First-principles data

Y2Ga2Ge2N [I4/mmm], at 5 GPa | PBEsol | D(E) averaged from about 0.2 eV below to about 0.2 eV above EF: 0.415 states/eV per atom